Calculated properties

Bi at a Σ = 11 (332)[11̄0] symmetric tilt GB in body-centred cubic Mo, solute coverage of one atom per 0.93 nm² by RPBE (remark: the same calculation in r2SCAN missed its lab check) => E_seg at the most favorable segregation site, relative to a substitutional site in bulk Mo (negative if bound) -1.39 eV